Calculated properties

Q: What does optB86b-vdW on r²SCAN geometries give for vacancy-mediated migration of tin in orthorhombic RhSi (#62) (on Si's site, paired with a vacancy of Si, axes b < a < c) (remark: the same calculation in r2SCAN missed its lab check)?
A: The extrinsic diffusion activation energy (fixed vacancy concentration) is 1.08 eV.

Q: What does r²SCAN give for vacancy-mediated migration of potassium in tetragonal TiAl3 (#139) (on Al's site, paired with a vacancy of Al) (remark: this method missed its lab check)?
A: The extrinsic diffusion activation energy (fixed vacancy concentration) is 0.90 eV.